Simulation summary

| Formula | Symmetry | System | Theory | Remark | Result |
|---|---|---|---|---|---|
| Cd2Sn2GeTe3SeS | P3m1 | - | r2SCANh | - | formation energy per atom -0.40 eV/atom |
| cubic Y6CaSbS7 | F-43m | - | r2SCAN, for the best-conducting or the mean polarisation | above a zero of ε1 at 1.73 eV that is too damped to count | first plasmon energy E_p (best-conducting or mean polarisation) 17.16 eV |
| CoRu2B | Pnma | (101) surface | r2SCAN | - | surface formation energy 2.56 J/m² |
| monoclinic Sn2ZrSe4 | C2/m | - | r2SCAN+rVV10 | - | bulk modulus B_0 20 GPa |
| orthorhombic BeKP | Pnma | - | r2SCAN+rVV10 | - | mass density 1.97 g/cm³; energy above the lowest-energy combination of other phases -97 meV/atom; E_coh per atom 3.38 eV/atom |
| orthorhombic FeZnO2 | Pmc21 | - | r2SCAN+U | - | maximum atomic magnetic moment μ_max 3.30 Bohr magnetons; magnetization 0.00 T; E(lowest non-FM order) − E(FM) -65 meV per magnetic atom |
| tetragonal KTeO3 | I4 | - | r2SCAN | - | formation energy per atom -1.36 eV/atom |
| tetragonal Ga3PtIr | P-4c2 | - | r2SCAN | - | net magnetic moment μ 0.00 Bohr magnetons per atom |
| orthorhombic TiAl2O5 | Pnma | - | r2SCAN | - | bulk modulus B_0 152 GPa |
| tetragonal Ga6Er(1 0 1) surface | P4/nbm | - | r2SCAN | - | surface formation energy 0.88 J/m² |
| BaSrAgInP2H2 | Pmna | - | r2SCAN | - | mass density 5.08 g/cm³; energy above the lowest-energy combination of other phases 42 meV/atom; E_coh per atom 3.24 eV/atom |
| trigonal Co5FeW3Ti3CaNa2As9 | P31m | temperature: 300 | r2SCAN | - | r2SCAN BTE lattice thermal conductivity along c at 300 K 2.13 W/mK |
| BaSnGe | P3m1 | - | r2SCAN | - | formation energy per atom -0.65 eV/atom |
| hexagonal WFeN2 | P63/mmc | - | r2SCAN | - | modulus of elasticity in shear 104 GPa; E-modulus 279 GPa |
| cubic TaK2AsO6 | Fm-3m | - | r2SCAN | - | V/N 11.4 Å3/atom |
| monoclinic NbAlCaO5 | Cc | - | PBE0 | - | net magnetic moment μ 0.00 Bohr magnetons per atom |